r2SCAN predicts that the TiZnGa(11-20) surface in No. 194 (8.4 Å slab) has an electron work function of 4.62 eV. HSE06 predicts that the tetragonal Heusler Rh2CoSb(100) surface (5.9 Å slab) has an electronic density of states near the Fermi level (within about 0.2 eV) of 0.502 states/eV per atom, a degree of spin polarisation around EF of 4.17 % and a largest atomic spin magnetic moment of 2.401 μB. rev-vdW-DF2 predicts that the L12 TiAl3(111) surface in No. 221 (4.6 Å slab) has an electronic density of states near the Fermi level (within about 0.2 eV) of 0.907 states/eV per atom. r2SCAN predicts that BaCo2P2O8 in No. 147 has a theoretical largest gap near EF of 1.987 eV and a theoretical HOMO-LUMO energy gap ΔEHL of 1.987 eV. TASK predicts that a sulfur substitutional on bromine (S(Br)) in KSrBrI2 in No. 63 (doped with 25% sulfur) has a net μ_spin per cell of 1 μB and a largest atomic spin magnetic moment of 0.474 μB. r²SCAN+D3(BJ)-ATM+SOC predicts that the (110) surface of Mg2Y3Au2AgIn in Amm2 (7.7 Å film) has an electron work function of 3.44 eV. MS-PBEl gives a neutral Hf vacancy in Y2HfN3 in I4/mmm (30-atom cell) an electronic density of states near the Fermi level (within about 0.4 eV) of 0.104 states/eV per atom. HSE06 predicts that the (10-11) surface of Pd2Ni2Zn3 in R-3m (7.0 Å film) (remark: doubtful: it includes the strain energy of another functional's geometry) has a specific surface energy of 1.50 J m-2.